First-principles data

The Nb<sub>Zr</sub> defect (site 2 of 2) in tetragonal Zr<sub>4</sub>HfN<sub>5</sub> (space group I4/mmm) (12.5% Nb) was studied in LDA (VWN), where its density of states within about 0.4 eV of the Fermi level equals 0.345 states/eV per atom.
Within DFT-HSE06, Mn5Si3-type Zr<sub>5</sub>Si<sub>3</sub> (space group P6<sub>3</sub>/mcm) is found to have a density of states within about 0.4 eV of the Fermi level of 0.368 states/eV per atom.
Within WC, Pd2PtAl (space group P4/mmm) is found to have a density of states within about 0.4 eV of the Fermi level of 0.724 states/eV per atom.
Within DFT-PBEsol, the neutral V<sub>Bi</sub> defect (site 2 of 2) in rhombohedral Bi<sub>4</sub>La<sub>8</sub>SbTe<sub>3</sub> (space group R-3m) (32-atom cell) is found to have a density of states within about 0.4 eV of the Fermi level of 0.555 states/eV per atom.
Within r2SCAN+SOC, Hf2TaPt9 (space group P4/mmm) is found to have a density of states within about 0.4 eV of the Fermi level of 0.555 states/eV per atom.
The Ag<sub>Zn</sub> defect (site 2 of 3) in orthorhombic Zn<sub>3</sub>Ca<sub>5</sub> (space group Fmmm) (1 in 12) was studied in DFT-r2SCAN, where its density of states within about 0.4 eV of the Fermi level equals 0.804 states/eV per atom.
Within AM05, the neutral B<sub>i</sub> defect in V-phase AlSc<sub>2</sub>Si<sub>2</sub> (30-atom cell) is found to have a density of states within about 0.4 eV of the Fermi level of 0.400 states/eV per atom.
Within DFT-r2SCAN, Sb substituting for Sn (site 1 of 2) in SnGe3Si (space group R3m) (1 in 6) is found to have a density of states within about 0.4 eV of the Fermi level of 0.189 states/eV per atom.
Within optB88-vdW, monoclinic WMo<sub>5</sub>Nb (space group Pm) is found to have a density of states within about 0.4 eV of the Fermi level of 0.568 states/eV per atom.
The Sb<sub>Ge</sub> defect (site 2 of 3) in orthorhombic Sn<sub>3</sub>Ge<sub>5</sub> (space group Fmm2) (1 in 20) was studied in r2SCAN+SOC, where its density of states within about 0.4 eV of the Fermi level equals 0.137 states/eV per atom.
Within DFT-PBEsol, the Pt<sub>Ni</sub> defect (site 1 of 2) in hexagonal CuNi<sub>6</sub>Ge (space group P-6m2) (1 in 18) is found to have a density of states within about 0.4 eV of the Fermi level of 1.249 states/eV per atom, a spin polarisation near the Fermi level of -27.77 %, a net spin moment of the cell of 4.841 μB and a largest spin moment on one atom of 0.359 μB.
Within DFT-r2SCAN, tetragonal InPd<sub>14</sub>Mg (space group P4/mmm) is found to have a density of states within about 0.4 eV of the Fermi level of 1.112 states/eV per atom.
The neutral V<sub>Ca</sub> defect in tetragonal InZn<sub>3</sub>Ca<sub>4</sub> (space group I4/mmm) (32-atom cell) was studied in DFT (LDA) (remark: doubtful), where its density of states within about 0.4 eV of the Fermi level equals 0.657 states/eV per atom.
The neutral V<sub>Ti</sub> defect (next to 3 Hf, 1 Ti and 12 Zn) in trigonal Zn<sub>8</sub>Ti<sub>3</sub>Hf (space group P3m1) (36-atom cell) was studied in DFT-PBEsol, where its density of states within about 0.4 eV of the Fermi level equals 0.724 states/eV per atom, its spin polarisation near the Fermi level equals -9.66 %, its net spin moment of the cell equals 10.02 μB and its largest spin moment on one atom equals 1.005 μB.
The Zr<sub>Tm</sub> defect in half-Heusler PtTmSb (1 in 8) was studied in DFT-PBEsol, where its density of states within about 0.4 eV of the Fermi level equals 2.133 states/eV per atom, its spin polarisation near the Fermi level equals -85.55 %, its net spin moment of the cell equals 11 μB and its largest spin moment on one atom equals 1.506 μB.
Within r2SCAN+SOC, trigonal ZrScSi (space group P31m) is found to have a density of states within about 0.4 eV of the Fermi level of 0.992 states/eV per atom.
The La<sub>Ba</sub> defect (16-fold site) in hexagonal Al<sub>6</sub>Ba<sub>5</sub> (space group P-6m2) (1 in 15) was studied in DFT-r2SCAN, where its density of states within about 0.4 eV of the Fermi level equals 0.633 states/eV per atom.
Within HSEsol, the neutral V<sub>Al</sub> defect (site 2 of 3) in tetragonal Al<sub>3</sub>Ir<sub>4</sub>Fe (space group P4/mmm) (32-atom cell) is found to have a density of states within about 0.4 eV of the Fermi level of 0.125 states/eV per atom, a spin polarisation near the Fermi level of 29.46 %, a net spin moment of the cell of 17.89 μB and a largest spin moment on one atom of 3.688 μB.
Within r2SCAN-L, monoclinic WMnB<sub>4</sub> (space group P2<sub>1</sub>/m) is found to have a density of states within about 0.4 eV of the Fermi level of 0.415 states/eV per atom, a spin polarisation near the Fermi level of 8.97 % and a largest spin moment on one atom of 2.205 μB.
The Ge<sub>Fe</sub> defect in L12 PtFe<sub>3</sub> (space group Pm-3m) (1 in 24) was studied in DFT-PBEsol, where its density of states within about 0.4 eV of the Fermi level equals 1.174 states/eV per atom, its spin polarisation near the Fermi level equals -25.18 %, its net spin moment of the cell equals 60.41 μB and its largest spin moment on one atom equals 2.579 μB.
Within DFT-HSE06, the K<sub>Sr</sub> defect (3-fold site) in monoclinic AgSr<sub>2</sub> (space group C2/m) (1 in 24) is found to have a density of states within about 0.4 eV of the Fermi level of 0.655 states/eV per atom.
Within DFT-PBEsol, a neutral V vacancy in Nb4VSi3 (space group C2/c) (32-atom cell) is found to have a density of states within about 0.4 eV of the Fermi level of 0.635 states/eV per atom.
Within HSE12, the As<sub>Se</sub> defect (next to 1 Ti and 2 Zr) in monoclinic TiZrSe<sub>4</sub> (space group P2/m) (1 in 16) is found to have a density of states within about 0.4 eV of the Fermi level of 0.172 states/eV per atom.
The Nb<sub>Sc</sub> defect in hexagonal Al<sub>2</sub>Ag<sub>3</sub>Sc (space group P6<sub>3</sub>/mmc) (1 in 6) was studied in DFT-PBEsol, where its density of states within about 0.4 eV of the Fermi level equals 0.441 states/eV per atom.